- Au<sub>2</sub>HgSiS<sub>4</sub> (I-42m, no. 121): MS1 E<sub>f</sub> -0.1 eV per atom